Q: What does RPBE//rev-vdW-DF2 give for the reaction Co(Cp)* → Co(cyclo[CCHCHCHCH])* + H* on Co/Si-terminated CoSi(100) precovered with 13.7 Si per nm² (1.17 nm² cell) (remark: this method puts whole depositions too far uphill; the surface itself rearranges; the layer rearranges into a higher form than its reference, and a lower one may exist)?
A: The surface reaction energy ΔE, each adsorbate in its own cell is -0.03 eV.

Task: estimate the r2SCAN+rVV10 result for the reaction MoOCl4 → MoCl4* + O* on Ru(0001), with a quarter layer of O in hcp hollows (2×2) (1.01 nm² cell) (remark: not checked against measurements).
Answer: E(adsorbed products) − E(separated reactants) -3.34 eV

Q: What does rev-vdW-DF2 give for the dissociation of adsorbed BCl<sub>3</sub> into adsorbed BCl<sub>2</sub> and Cl on Mo(110) (remark: not checked against measurements)?
A: The surface reaction energy ΔE, each adsorbate in its own cell is -0.98 eV.

Q: What does ωB97M-V//ωB97X-D3(BJ) give for the gas-phase dissociation RuCpH(CO)2⁻ → RuCp(CO)2 + H⁻ (remark: not checked against measurements; the ion is at best metastable; a dipole-bound anion wouldn't show in this basis)?
A: The energy of dissociation at 0 K is 2.33 eV.

Task: estimate the transition-state theory on rev-vdW-DF2//r2SCAN+rVV10 result for the reaction Hf(NMe2)4 → C8H23HfN4* + H* (by C-H scission; Hf(NMe2)4 = tetrakis(dimethylamido)hafnium) at a full inhibitor layer of 2,2,6,6-tetramethyl-3,5-heptanedione (enol) (bound by Hthd → C11H19O2* + ½ H2; 1.3 per nm²), less one molecule per cell, on clean (110) surface of tungsten (1.48 nm² cell, gas at 10 Pa) (remark: not checked against measurements; with estimated vibrations).
Answer: Arrhenius activation energy for reaction from the adsorbed state (250 °C) 0.37 eV, decadic logarithm of the rate coefficient in s⁻¹ for reaction out of the adsorbed state at 250 °C 9.5, lg(k<sub>rev</sub>/s⁻¹), T = 250 °C 2.9 and log10 of the reactive sticking coefficient at 250 °C 0.0

Q: What does r2SCAN+rVV10 give for a free-standing (0001) film of 5 cation layers cut from layered hexagonal (P63/mmc) AlN (indexed on a 3.3 × 3.3 × 4.1 Å cell, bare) (remark: not checked against measurements)?
A: The cation layer 1 effective coordination number (layers numbered from the surface, mean of top and bottom) is 3.9, the cation layer 2 effective coordination number (layers numbered from the surface, mean of top and bottom) is 4.6 and the cation layer 3 effective coordination number (layers numbered from the surface, mean of top and bottom) is 4.7.

Task: estimate the DFT-r2SCAN result for B on Si's site next to interstitial C in 4H-SiC (P63mc) (4H polytype, charge +1, on the Si site with 4 C at 1.88 to 1.89 Å).
Answer: net atomic charge from Bader analysis for one C atom 0.7 Å from the center of the defect -0.71 e, net atomic charge from Bader analysis for one C atom 1.8 Å from the center of the defect -1.78 e, average Bader charge of 2 C atoms 1.9 Å from the defect center (lower-valued of 2 types at that distance) -2.58 e, Bader charge of one C atom 1.9 Å from the defect center (higher value of the 2 types at that distance) -1.75 e, average Bader charge of 2 Si atoms 3.0 Å from the defect center (lower-valued of 2 types at that distance) 2.65 e and Bader charge of one Si atom 3.0 Å from the defect center (higher value of the 2 types at that distance) 2.71 e

Q: What does r2SCAN+rVV10//rev-vdW-DF2 give for the reaction 3/2 [RhCl(CO)2]2(g) + 11/6 Si3H8(g) → Rh3Si4(s) + 3/2 SiCl2(g) + 6 CO(g) + 22/3 H2(g) (remark: this method missed its lab check, putting depositions too far uphill)?
A: The electronic energy change of the reaction, ΔE is -0.85 eV, the thermodynamic driving force as ΔG of reaction at 200 °C, each gas at 1 bar is -8.12 eV, the thermodynamic driving force as ΔG of reaction at 300 °C, each gas at 1 bar is -9.48 eV and the thermodynamic driving force as ΔG of reaction at 400 °C, each gas at 1 bar is -10.84 eV.

Task: estimate the rev-vdW-DF2//r2SCAN+rVV10 result for the reaction Si-H* + AlMe3 → Si-AlMe2* + CH4 (ligand exchange on a hydrogen-ended surface) on (111)-oriented silicon with H termination (1 H per surface Si) (1.15 nm² cell) (remark: not checked against measurements).
Answer: pre-reaction adsorption energy (negative = energetically favorable) -0.46 eV, energy of reaction ΔE<sub>r</sub> (reactants and products both separated) -0.74 eV, E(adsorbed products before desorption) − E(separated reactants) -0.90 eV and desorption energy of the gas-phase product 0.15 eV

Q: What does ωB97X-D3(BJ) give for the reactant complex of the gas-phase reaction Si(CH3)2(N(CH3)2)2 + SiH3OH → Si(CH3)2(OSiH3)(N(CH3)2) + HN(CH3)2 (singlet; second reactant: a molecular model of a lone silanol, in its smallest model; surface modeled: silica)?
A: The H-N bond distance (bond that forms during the reaction) is 1.77 Å and the H-N Mayer bond order (bond formed by the reaction) is 0.09.

Q: What does optB88-vdW//rev-vdW-DF2 give for the reaction Al(C2H5)3* → Al(C2H5)2* + C2H5* on Al-terminated Al3Ti(110) (remark: the same calculation in rev-vdW-DF2 missed its lab check; it probably has a faster way to split; no saddle, as the path falls straight to the products; a reactant or product has no intact minimum; further bonds break past the saddle)?
A: The apparent barrier along the proposed path, referenced to the gas-phase reactant is -1.09 eV.

Task: estimate the ωB97M-V/C-PCM//B3LYP-D4 result for the aqueous cleavage of the Si-H bond of Si(OSiH3)(SiH3)2-H (a cluster model of silicon's native oxide) by OH⁻ (3 further explicit waters, etchant at 1 mol/L, associative path) (remark: this method missed its lab check; in ωB97M-V/SMD it lies below a neighboring minimum, so is no barrier from that side).
Answer: ΔG<sub>TS1</sub> referenced to the separate reactants (Si–O bond making and H transfer, T = 25 °C) 30.9 kJ/mol

Q: What does ωB97M-V//ωB97X-D3(BJ) give for the gas-phase dissociation SiH2(SMe)⁻ → SiH2 + SMe⁻ (remark: not checked against measurements)?
A: The energy of dissociation at 0 K is 2.54 eV.

Q: What does HSE06 at r2SCAN's lattice give for an Al–C defect pair (Al<sub>Si</sub>–C<sub>Si</sub>) in alpha-quartz SiO<sub>2</sub> (charge 0, C1 symmetry, local vibrational mode: the 2nd highest of 2) (remark: its lab check passed, but had no case like this)?
A: The harm. freq. is 1448 cm-1.

Task: estimate the LC-ωPBE-D3(BJ)/SMD//B3LYP-D4 result for Si–O bond cleavage in SiF<sub>3</sub>-OSi(OSiH<sub>3</sub>)<sub>3</sub> (a cluster model of SiO<sub>2</sub>) by HF<sub>2</sub>⁻ in aqueous solution (3 further explicit waters, etchant at 1 mol/L, associative path) (remark: this method missed its lab check; no saddle was found, so a constrained structure stands in for it).
Answer: activation free energy from the separated reactants to the first transition state (Si–F bond formation) at 25 °C 28.4 kJ/mol and relative Gibbs energy of TS4 (Si-O bond breaking, 25 °C, separated reactants set to zero) -16.4 kJ/mol

Task: estimate the LDA on r2SCAN+rVV10 geometries result for an unsupported 4-cation-layer slab model of the rutile (P42/mnm) SnO<sub>2</sub> (101) surface (bare) (remark: not checked against measurements).
Answer: surface energy σ (mean of both faces) 1.79 J m-2, total energy referenced to the bulk rutile structure (space group P42/mnm) 760.8 meV per cation and absolute electrostatic potential energy difference between the vacuum regions on either side of the slab 0.00 eV

Task: estimate the HISS result for an undercoordinated Si site (one dangling bond, three bonds to O) occupied by P instead of Si near the interface of SiO<sub>2</sub> on {0001}-oriented 4H-SiC (4.6 Å into the amorphous SiO2 from interface 1, the Si face, (0001), of 4H-SiC against SiO2) (remark: one site in one model; the same calculation in HSE06 missed its lab check).
Answer: ε(+1/0) − E<sub>VBM</sub>, 4H-SiC 0.14 eV

Q: What does DFT-HSE06 give for O at the As position (O<sub>As</sub>) in zinc-blende GaAs (#216) (charge 0, spin 1/2, about C3v symmetry, nucleus: As with 4 Ga at 2.44 to 2.46 Å, 2.46 Å from the atom with the most spin, mean of 3 alike) (remark: this charge is never the stable one; the isotropic part lacks core polarization; in a test radical the isotropic part was over 25% off the all-electron value)?
A: The Fermi contact hyperfine constant of ⁷⁵As is 87.7 MHz and the b(⁷⁵As) (anisotropic hf term, A∥ = a + 2b) is 14.9 MHz.

Q: What does PW6B95-D3(BJ)//ωB97X-D3(BJ) give for the gas-phase reaction HfCpCl3 + Si(NH2)4 → Hf(NHSi(NH2)3)CpCl2 + HCl (second reactant: a molecular model of an amino group; surface modeled: silicon nitride) (remark: not checked against measurements; the saddle lies below the separated products; another of the model's groups binds in the highest saddle, which may lie too low)?
A: The Δ‡H at 298 K (singlet PES, referenced to separated reactants) is -6.3 kJ/mol.

Task: estimate the RPBE//r2SCAN+rVV10 result for the reaction SiH4(g) + H* → SiH3* + H2(g) (exchange with a surface group; the molecule's Si atom gives one of its own H atoms to the leaving group, and takes the surface's) at a surface In atom on H-covered InN(0001) (H on three top atoms in four, 1.30 nm² cell) (remark: not checked against measurements).
Answer: ΔE<sub>ads</sub> before reaction (negative if bound) -0.03 eV, E<sub>rxn</sub> (separated products vs. separated reactants) -0.13 eV, energy of reaction from isolated reactants to adsorbed products, before any product desorbs -0.09 eV and desorption energy of the gaseous product -0.04 eV

Q: What does r2SCAN+rVV10 give for a free-standing (110) slab of polar orthorhombic (Pca21) ZrO<sub>2</sub> with 8 cation layers (polar axis c, with 3 HF taken up on each face per 37 Å² cell) (remark: not checked against measurements)?
A: The Δd_1,2/d<sub>bulk</sub> (cation layers counted from the surface, average of both surfaces) is 2.8 %, the Δd_2,3/d<sub>bulk</sub> (cation layers counted from the surface, average of both surfaces) is -1.5 %, the Δd_3,4/d<sub>bulk</sub> (cation layers counted from the surface, average of both surfaces) is 2.2 % and the Δd_4,5/d<sub>bulk</sub> (cation layers counted from the surface, average of both surfaces) is -1.1 %.

Q: What does B2GP-PLYP-D3(BJ)//ωB97X-D3(BJ) give for dissociative electron attachment to gas-phase MoFCl<sub>4</sub> yielding Cl⁻ and MoFCl<sub>3</sub> (remark: not checked against measurements)?
A: The thermodynamic threshold energy at 0 K is -1.30 eV.

Task: estimate the optB88-vdW//rev-vdW-DF2 result for CH<sub>2</sub>CCHCCH* on Si-terminated PtSi(011) (setting with b < a < c) (remark: the same calculation in rev-vdW-DF2 missed its lab check on binding energies).
Answer: harmonic Gibbs free energy of adsorption at 10 Pa and 200 °C -1.84 eV, harmonic Gibbs free energy of adsorption at 10 Pa and 300 °C -1.55 eV and harmonic Gibbs free energy of adsorption at 10 Pa and 400 °C -1.26 eV

Q: What does a collision-limit estimate on CCSD(T)//PBE0-D3(BJ) give for the gas-phase reaction In(vinyl)Cl2 → InCl2 + vinyl (remark: not checked against measurements)?
A: The log10 of an upper bound on the high-pressure rate constant in s⁻¹ at 200 °C is -13.4, the log10 of an upper bound on the high-pressure rate constant in s⁻¹ at 300 °C is -7.7 and the log10 of an upper bound on the high-pressure rate constant in s⁻¹ at 400 °C is -3.8.

Task: estimate the DFT-HSE06 result for Sb on Hf's site in 1T-HfS2 (P-3m1) (remark: this charge state isn't settled).
Answer: shortest Sb–S separation, defect charge +1 2.50 Å, displacement of Sb from the lattice site in charge state +1 0.00 Å, shortest Sb–S separation, defect charge -1 2.62 Å and displacement of Sb from the lattice site in charge state -1 0.01 Å

Task: estimate the HSE06 on r2SCAN+rVV10 geometries result for t-phase ZrO<sub>2</sub> (P42/nmc) doped with 6.25% Al (cation-site basis) and 3.12% F (anion-site basis) (stress-free, one quasi-random Zr30Al2O62F2 cell) (remark: not checked against measurements).
Answer: energy of the highest filled state with respect to the polar Pca2_1 phase's, with the anions as the alignment reference -0.09 eV and ΔE<sub>C</sub> relative to the polar Pca21 phase (aligned at the anions) 0.11 eV

Task: estimate the r2SCAN+rVV10 result for a lone Ir adatom on 1.5% biaxially compressed Ta(110).
Answer: d<sub>TS</sub>(ad–Ta), shortest, lowest-barrier hop 2.40 Å, adatom height at the transition state of the easiest hop, relative to the clean surface's outermost atom 1.81 Å, Bader charge in the transition state (TS) of the easiest hop -1.14 e and size of the adatom's Hirshfeld spin moment at the activated state of the easiest hop 0.00 Bohr magnetons

Q: What does RPBE//r2SCAN+rVV10 give for the reaction Sc* + 3 F* + HNMe2(g) → Sc vacancy + ScF2(NMe2)(g) + HF(g) at a top Sc atom (originally bonded to 5 F) on ScF3(100) at its fivefold site (1.62 nm² cell) (remark: r2SCAN+rVV10 missed its lab check on which materials etch; the vacancy's form may be peculiar to r2SCAN+rVV10)?
A: The energy of the overall reaction per atom removed is 5.86 eV.

Task: estimate the r2SCAN+rVV10 result for a rearranged form of bare C54-TiSi2(001), after adsorbing 23.0 H per nm² (1.57 nm² cell) (remark: a rebuilt layer, which a real surface needn't reach).
Answer: q_Ti from Bader analysis before modification, averaged over surface Ti that will bond to 1 added H 1.26 e, mean net atomic charge (Bader) after modification, surface Ti with 1 added H neighbours 1.31 e, average intact back-bond distance to Si and Ti prior to modification, for surface Ti subsequently coordinated by 1 added H 2.690 Å and mean bond length of the unbroken Ti–Si and Ti–Ti backbonds after surface modification (surface Ti bound to 1 of the added H atoms) 2.712 Å

Q: What does r2SCAN (VASP) give for O in an interstitial site at the intrinsic (111) stacking fault in Ag (#225) (remark: not checked against measurements)?
A: The segregation energy at the lowest-energy site in the fault (negative = bound) is -0.180 eV.

Task: estimate the dielectric-dependent range-separated hybrid r2SCAN result for a same-plane sulfur divacancy in freestanding single-layer SnS with the puckered structure (remark: one charge is never the lowest in HSE06 (negative U); an unsure charge correction; such values missed their lab check).
Answer: trap level E<sub>t</sub> − E<sub>v</sub> (+1/+2) 1.25 eV, trap depth E<sub>c</sub> − E<sub>t</sub> (+1/+2) 1.83 eV and ε(+2/+1) vs. vacuum -4.42 eV

Task: estimate the ωB97M-V//ωB97X-D3(BJ) result for the dissociative (e,2e) reaction of gas-phase CrOCl<sub>3</sub> leading to neutral CrCl<sub>3</sub> and the O⁺ ion (remark: not checked against measurements; unsure, as CCSD(T) disagrees).
Answer: thermodynamic threshold energy at 0 K 17.32 eV